With r2SCANh, we obtain for CuNbO3 (C2/m) an ε_s of 17.3. With HSEsol, we obtain for V2O5 (P4/n) an ε_s of 31.3. As measured, V2O5 (Pmmn) has a static permittivity of 14. Calculations on La3In5O12 (Ia-3d) with r2SCAN0 yield an ε_s of 13.8. With HSE06+D3, we obtain for chalcopyrite GaLiTe₂ an ε_s of 8.6.